## interface between SiO2 and Si(110), Si dangling bond (backed by three Si, a centre of the Pb family) near the interface, 0.9 Å into the Si from interface 1, total charge 0, reaction: Si• + NH3 → Si-NH2 + H
r²SCAN+rVV10 results
remark: one path at one site in one model; the bonds that change differ from those named; the released atom ends up bonded, not free; the products have a lower arrangement; not checked against measurements
backward barrier: 0.26 eV

## clean InP(110) surface, reaction Al (adatom) + In (top layer) → Al (top layer) + In (adatom) (an adatom's exchange into the top layer), 1.47 nm² cell
RPBE//r²SCAN+rVV10 results
remark: not checked against measurements
reverse activation energy, taken as the largest rise from a minimum to a saddle point: 1.76 eV

## clean AlSb(110) surface, reaction GaCl3(g) → GaCl2* + Cl* (dissociative adsorption; GaCl2 goes to the Sb atom and Cl to the Al atom) at two bonded surface atoms (bare Al and bare Sb), 1.61 nm² cell
RPBE//r²SCAN+rVV10 results
remark: r2SCAN+rVV10 missed its lab check on barriers; other bonds change too; the saddle may be that of another motion
reverse activation barrier Ea(rev): 0.20 eV

## amorphous Ta2O5 with a surface OH concentration of 4.7 × 10¹⁴ cm⁻², etch step *Ta + *OH + HCl(g) → *Ta-Cl + H2O(g) (HCl turning OH into H2O), 1.27 nm² cell
ωB97M-V//r²SCAN+rVV10 results
remark: not checked against measurements; a barrierless path may exist; a higher saddle may lie on the way; one patch of a glass that a learned potential made; the saddle covers only a later part of the step; the saddle covers only part of the step; the surface is metastable, as it has a lower form
reverse barrier height referenced to the adsorbed products: 0.10 eV

## oxygen vacancy near the Al2SiO5/GaN(0001) interface, 2.4 Å into the amorphous Al2SiO5 from interface 1, the Ga face, (0001), of GaN against Al2SiO5, total charge +1, reaction: among the atoms of Si-H-Si, a step that breaks O-Al, O-Si, O-Al and Si-H and forms O-H, Al-O and Si-Si
HISS results
remark: one path at one site in one model; a more direct path may be much lower; the products have a lower arrangement; not checked against measurements
backward barrier: 2.04 eV

## otherwise pristine Si(001)-2×1 surface except for one C atom located just underneath the site, reaction BH2* → BH* + H* (decomposition of an adsorbed fragment; the group's H moves to a surface Si atom that is three or more bonds from its site, and its B atom bonds to a surface Si atom that is two bonds from its site) at the two atoms of one dimer (Si-BH2 and Si-H), 2.36 nm² cell
r²SCAN+rVV10 results
remark: this method missed its lab check on barriers; a further reaction gives a lower product; may be too high, as neighbouring dimers tilt alike at a saddle; the surface rearranged as it relaxed
reverse activation barrier Ea(rev): 1.11 eV

## a Ge dangling bond (backed by two Si and one Ge) near the interface of SiO2 on relaxed Si0.75Ge0.25(001), 0.9 Å into the Si0.75Ge0.25 from interface 1, total charge 0, reaction: Ge• + HCl → Ge-Cl + H
r²SCAN+rVV10 results
remark: one path at one site in one model; the released atom ends up bonded, not free; an end point may not be fully relaxed; more than one step, with one saddle converged; the path dips below its end; the products have a lower arrangement; not checked against measurements
backward barrier: 0.46 eV

## near-interface N-Si2 dangling bond in the Si3N4/Si(001) system, 0.0 Å into the Si from interface 2, total charge -1, reaction: N-H + H in a bond of the channel → bare N + H2
DFT-HSE06 results
remark: one path at one site in one model; the bonds that change differ from those named; the end is hardly a minimum; not checked against measurements
backward barrier: 0.02 eV
energy of the final state relative to the initial state: 1.27 eV